Simulation summary

compound; system; theory; remark; result
interface of fcc Rh and C2/m CuAl with Rh(111) ∥ CuAl(010); from bottom to top, interface supercell of 11:1 surface cells, strain no more than 2.4%, close-packed rows 5° off those of the crystal before; r2SCAN + Landauer transport; "this method missed its lab check on sharp joins of pure metals; an idealized interface; it has moments that may be an artifact; a lower structure may exist"; "specific resistance 1.18 fΩ m²; mean electron reflection probability (incident from the lower Rh) 79.7 %; mean electron reflection probability (incident from the upper CuAl) 27.4 %; Landauer conductance per area 0.4546 ×10¹⁵ S/m²"
the D513 Ni2Al3(11-20) / 3 O atoms per nm² / D513 Ni2Al3(11-20) junction; listed from the bottom up, close-packed rows parallel; LAK + Landauer transport; "the same calculation in r2SCAN missed its lab check on sharp joins of pure metals; an idealized interface"; "specific resistance 0.878 fΩ m²; mean electron reflection probability 32.6 %; Landauer conductance per area 0.3707 ×10¹⁵ S/m²"